SnTi4Te8(001) slab (space group F-43m, cubic), slab thickness = 16.9 Å; DFT (LDA); work function: 4.85 eV
AgCa5(010) slab (space group C2/m, monoclinic), slab thickness = 7.7 Å; DFT-HSE06; density of states within about 0.2 eV of the Fermi level: 0.776 states/eV per atom
ordered Ge0.125Si0.875 (space group I-42m, tetragonal); LAK; calculated widest gap near the Fermi level: 1.085 eV; calculated gap between filled and empty levels: 1.085 eV
Al2Ni2Co, (001)-cut slab, roughly 7 angstroms thick, using the ordered phase's crystallographic axes, outermost nickel atoms replaced by copper; BLYP; work function: 4.13 eV
NiMnSrAs2 (space group I-4m2, tetragonal); DFT-PBEsol; transverse speed of sound in a polycrystal: 2.162 km/s; elastic Debye temperature: 272.5 K
NaH2S2O4 (space group C2, monoclinic), As on the S site (2-fold site), site fraction 1/8; DFT-r2SCAN; calculated widest gap near the Fermi level: 2.068 eV; calculated gap between filled and empty levels: 1.528 eV
Al4RuCo2Pt (space group I4/mmm, tetragonal); DFT-PBEsol; density of states within about 0.4 eV of the Fermi level: 0.354 states/eV per atom; spin polarisation near the Fermi level: 1.68 %; largest spin moment on one atom: 0.125 μB
Al2RaTe4 (space group I422, tetragonal); DFT-HSE06; calculated widest gap near the Fermi level: 2.401 eV; calculated gap between filled and empty levels: 2.401 eV